DFT results

| Compound | Case | Functional | Remark | C 1s binding energy (referenced to the vacuum level of the adsorbate-free surface, calibrated to one measured line) [eV] |
|---|---|---|---|---|
| hydroxylated α-Al2O3(0001) slab carrying 15.3 bridging OH groups per square nanometer of surface | C atom (in C4H10AlO4; bonded to 3 H and C; one of 2 alike) of the adsorbed product of the step O-AlMe(OiPr)* + O3 → O-AlMe(OCMe2-OOOH)* (earlier: AlMe2(OiPr) monomer binds at O-H and loses Me as CH4), coverage 0.73 × 10¹⁴ cm⁻² | PBEsol ΔSCF on r2SCAN+rVV10 geometries | its lab check passed, but had no case like this; the product may have lower forms | 289.05 |
| fluorinated monoclinic HfO2(-111), with 18.3 F per nm² | C atom (bonded to 2 H, N and C; C-N 1.48 Å, C-C 1.52 Å) of intact adsorbed Hf(NEtMe)4, coverage 0.76 per nm² | HSE06 ΔSCF on r2SCAN+rVV10 geometries | its lab check passed, but had no case like this; the surface is metastable, as it has a lower form; a bond of the surface opens | 292.52 |
| clean β-Si3N4(0001) surface | C atom (bonded to 3 H and C; one of 2 alike) of intact adsorbed AlMe2(OiPr), coverage 0.67 × 10¹⁴ cm⁻² | r2SCAN ΔSCF on r2SCAN+rVV10 geometries | its lab check passed, but had no case like this; the surface is metastable, as it has a lower form; at best metastable, as a reacted form is lower | 291.07 |
| α-cristobalite SiO2(101) with 2.4 OSiMe3 and 2.4 OH per nm² | C atom (in a molecule with no bond to the surface; bonded to N and 2 C; C-N 1.37 Å, C-C 1.40 to 1.41 Å) of intact adsorbed benzotriazole, coverage 0.61 per nm² | HSE06 ΔSCF on r2SCAN+rVV10 geometries | its lab check passed, but had no case like this; one of several forms of this termination | 290.58 |